Calculated properties

anatase TiO2 with 1 Mg for Ti and 2 F for O in 8 formula units, lowest arrangement found, stress-free, space group Cm, the ideal anatase cell's axes a ≤ b; DFT (LDA) (remark: the same calculation in PBEsol on the r2SCAN+rVV10 structure missed its lab check); optical dielectric constant along the a axis 6.08; relative permittivity at optical frequencies for E ∥ b 5.48; electronic (ion-clamped) permittivity along c 5.39
amorphous multicomponent oxide with In, Ga and Zn cations in a mole ratio of 1:3:2, Ga atom (with a share of the trapped electrons; neighbours O at 1.82, 1.86 and 1.90 Å; nearest metal In at 2.60 Å; 3.54 Å from the defect) at an O vacancy holding one H (charge -1; as H on metal; the missing O was bonded to 1 In, 1 Ga and 1 Zn; nearest metals Zn at 1.8 Å, In at 2.3 Å, Ga at 2.8 Å, Zn at 3.2 Å and Ga at 3.5 Å); DFT (r2SCAN) (remark: a learned potential made the glass; metals trap two of the electrons, and in HSE06 such forms are almost never as stable as charge +1; includes a lasting rearrangement of the glass); defect-induced increase in the s-electron population of the atom's sphere 0.08
wurtzite Al0.83Sc0.17N with Gd on 2.08% of the cation sites, stress-free, one quasi-random Al39Sc8GdN48 cell, single domain; DFT (PBEsol) (remark: not checked against measurements); e33 piezoelectric coefficient 2.02 C/m2; e31 piezoelectric coefficient -0.69 C/m2; e15 piezoelectric coefficient -0.33 C/m2; e31,f -1.67 C/m2
the aqueous half-reaction [Cu(NH2OH)2(H2O)4]²⁺ + e⁻ ⇌ [Cu(NH2OH)2(H2O)]⁺ + 3 H2O, ligand, in any protonation state: hydroxylamine; PBE0-D3(BJ)/SMD//B3LYP-D4 with no outer waters and a literature proton hydration energy (remark: the same calculation in ωB97M-V/SMD missed its lab check; the method's mean absolute error on like measurements is 0.38 V); standard electrode potential vs SHE 0.57 V
a-SiO₂ surface terminated by 4.1 Si-CH₃ nm⁻², reaction Ru(tmm)(CO)3 → Ru(tmm)(CO)2* + CO (Ru(tmm)(CO)3 = tricarbonyl(trimethylenemethane)ruthenium), lateral cell area 1.45 nm², under 10 Pa of gas; transition-state theory on r2SCAN+rVV10 (remark: not checked against measurements; may include the release of crowding strain; one patch of a glass that a learned potential made; the slab may have a lower form); Arrhenius activation energy for desorption of the gaseous product at 250 °C 0.12 eV; log10 of the pre-exponential of the product desorption step in s⁻¹ at 250 °C 13.5; lg(k_des/s⁻¹) for gaseous product desorption, T = 250 °C 12.4
amorphous multicomponent oxide with In, Ga and Zn cations in a mole ratio of 2:1:1, O atom (bonded to 1 In, 2 Ga and 1 Zn at 1.83 to 2.27 Å), quenched sample no. 3, free of defects; HSE06 on r2SCAN geometries (remark: such values missed their lab check; a learned potential made the glass; the sign means little, as η is near 1); electric quadrupole coupling constant C_Q of the O-17 nucleus -3.58 MHz
the gas-phase dissociative ionization e⁻ + YH2(NH2) → YH2⁺ + NH2 + 2 e⁻; B2GP-PLYP-D3(BJ)//ωB97X-D3(BJ) (remark: not checked against measurements); thermodynamic threshold (T = 0 K) 10.55 eV
CrP2 [C2/m], r2SCAN structure, axes b < c < a; LAK; ρλ product (constant mean free path, from the direction-averaged conductivity) 38.1 ×10⁻¹⁶ Ω m²
Ni(iPr-amd)2 adsorbed on Al/Ni-terminated NiAl(110) precovered with 8.5 H per nm², 1.64 nm² cell, iPr-amd: N,N'-diisopropylacetamidinate; optB88-vdW//rev-vdW-DF2 (remark: the same calculation in rev-vdW-DF2 missed its lab check on clean surfaces); surface binding energy of the adsorbate, E_b (negative if bound) -1.46 eV
transfer of one H atom from adsorbed cyclo[C(CHCH₃)CCHCHCH] to the surface, giving cyclo[C(CCH₃)CCHCHCH]*, on the silicon-terminated (111) facet of NiSi₂; harmonic transition-state theory on r2SCAN+rVV10//rev-vdW-DF2 (remark: the same calculation in rev-vdW-DF2 missed its lab check on barriers); log10 of the forward rate constant in s⁻¹ at 200 °C 0.8; log10 of the forward rate constant in s⁻¹ at 300 °C 3.0; log10 of the forward rate constant in s⁻¹ at 400 °C 4.6; log10 k_b (s⁻¹ per site, unit coverages) at 300 °C 5.2
the gas-phase ion-pair formation e⁻ + GeCl3(OtBu) → GeCl2(OtBu)⁺ + Cl⁻ + e⁻; r2SCAN-D4//ωB97X-D3(BJ) (remark: not checked against measurements); thermodynamic threshold (T = 0 K) 7.95 eV
2-atom rhodium cluster on oxygen-covered Ru(0001) (1/4 monolayer, hcp hollows, 2×2), lowest-lying isomer found, unreacted with the support; r2SCAN+rVV10 (remark: this method missed its lab check; the program warned about an electronic state; the slab's magnetism may be an artefact); energy per atom to break the cluster up completely into isolated adatoms on the surface 0.30 eV; dissociation energy for loss of one atom as an isolated adatom 0.61 eV